Computed values

Calculations on near-interface V_N, Si3N4 on the polar faces of GaN (1.5 Å into the amorphous Si3N4 from interface 1, the Ga face, (0001), of GaN against Si3N4) with r2SCAN (remark: one site in one model; the defect moves or rebonds away from this site; the same calculation in HSE06 missed its lab check) yield a defect transition level (+1/-1) above EV of GaN of 1.67 eV.
With HISS, we obtain for a Ga vacancy with added 2 H near the interface of Al2SiO5 on GaN(0001) (3.5 Å into the GaN from interface 1, the Ga face, (0001), of GaN against Al2SiO5) (remark: one site in one model; a metastable level in HSE06; a broken-symmetry spin state; the same calculation in HSE06 missed its lab check) a defect transition level (+1/0) above EV of GaN of 1.07 eV.
With TASK, we obtain for an N vacancy near the interface of Al0.5Ga0.5N strained in-plane to the GaN(0001) lattice (6.1 Å into the GaN from interface 2, the N face, (000-1), of GaN against Al0.5Ga0.5N, at a site bonded to 4 Ga) (remark: one site in one model; the same calculation in HSE06 missed its lab check) a defect transition level (+1/0) above EV of GaN of 2.68 eV and a defect transition level (0/-1) above EV of GaN of 2.72 eV.
With TASK, we obtain for an N vacancy near the interface of SiO2 on the polar faces of GaN (3.2 Å into the GaN from interface 2, the N face, (000-1), of GaN against SiO2, at a site bonded to 4 Ga) (remark: one site in one model; a metastable level in HSE06; the same calculation in HSE06 missed its lab check) a defect transition level (+1/0) above EV of GaN of 2.59 eV and a defect transition level (0/-1) above EV of GaN of 2.47 eV.